r2SCAN predicts that tetragonal Rh5Zn2SiB2 (space group P4/mbm) has a bulk modulus B0 of 239 GPa.
r2SCAN predicts that monoclinic SrCaS6 (space group C2) has an E_hull of 66 meV atom⁻¹, a cohesion energy of 3.87 eV atom⁻¹ and a D_calc of 2.79 g/cc.
r2SCAN predicts that orthorhombic Ti2MnRh3 (space group Cmmm) has a total magnetic moment per atom of 0.76 μB/atom.
r2SCAN predicts that Cu2NiTi3S8 (space group R-3m) has a mean atoms-in-molecules (AIM) charge on Cu of 0.63 e, a mean atoms-in-molecules (AIM) charge on Ni of 0.86 e, a mean atoms-in-molecules (AIM) charge on Ti of 1.85 e and a mean atoms-in-molecules (AIM) charge on S of -0.96 e.
r2SCAN predicts that PuWO6 (space group R-3) has a calculated minimum vertical gap between the valence and conduction bands of 0.81 eV and a calculated electronic band gap Eg with SOC included of 0.60 eV.
r2SCAN predicts that cubic NiAl (space group P213) has a 11 component of the elastic stiffness tensor in Voigt notation of 312 GPa, a 12 component of the elastic stiffness tensor in Voigt notation of 99.3 GPa and a 44 component of the elastic stiffness tensor in Voigt notation of 82.3 GPa.
r2SCAN gives cubic Ru2HfGa (space group Fm-3m) an average volume of ruthenium atoms by Bader partitioning of 18.0 Å3, an average volume of hafnium atoms by Bader partitioning of 12.0 Å3 and an average volume of gallium atoms by Bader partitioning of 12.5 Å3.
r2SCAN+U shifted to the HSE06 gap gives monoclinic HgNiPuO6 (space group C2/c) a refractive index in the long-wavelength limit of 2.40, an ε_inf of 5.74, a 589 nm refractive index of 2.65, an optical birefringence (λ → ∞) of 0.390, a Δn at 589 nm of 0.499 and a photon energy hν at the 1 per micron onset of direct absorption of 2.38 eV.
r2SCAN predicts that Cu5Sn4 (space group P21/c) has an enthalpy of formation of 0.02 eV atom⁻¹.
r2SCAN gives tetragonal ScMgPd4Ga2 (space group P4/mmm) a real part ε1 of the complex permittivity for 633 nm light of -1.1 and an imaginary part of the dielectric constant at a wavelength of 633 nm of 11.
r2SCAN predicts that LiTl3Sb2S6 (space group C2/m) has a calculated electronic band gap Eg with SOC included of 0.00 eV.
r2SCAN gives tetragonal ScAg8Al4 (space group I4/mmm) an Ag–Al nearest-neighbor distance of 2.67 angstrom and a Sc–Ag nearest-neighbor distance of 3.11 angstrom.
r2SCAN gives SrZnSn3 (space group I4mm) a mean atoms-in-molecules (AIM) charge on Sr of 1.43 e, a mean atoms-in-molecules (AIM) charge on Zn of -0.14 e and a mean atoms-in-molecules (AIM) charge on Sn of -0.43 e.
r2SCAN gives La5ScZn6 (space group Immm) a 11 component of the elastic stiffness tensor in Voigt notation of 88.8 GPa, a 12 component of the elastic stiffness tensor in Voigt notation of 40.3 GPa, a 13 component of the elastic stiffness tensor in Voigt notation of 22.6 GPa, a 22 component of the elastic stiffness tensor in Voigt notation of 73.7 GPa, a 23 component of the elastic stiffness tensor in Voigt notation of 41.3 GPa and a 33 component of the elastic stiffness tensor in Voigt notation of 84.4 GPa.
r2SCAN+rVV10 predicts that monoclinic BaBiAuTe3 (space group P21/m) has a hydrostatic pressure coefficient of the energy gap of 66.4 meV/GPa, a calculated band-gap deformation potential dE_g/d ln V of -2.25 eV, a calculated logarithmic volume derivative of the minimum direct bandgap of -2.82 eV and a B of 33.9 GPa.
r2SCAN gives La3AuAl3 (space group C2/m) a mean atoms-in-molecules (AIM) charge on La of 1.26 e, a mean atoms-in-molecules (AIM) charge on Au of -2.22 e and a mean atoms-in-molecules (AIM) charge on Al of -0.52 e.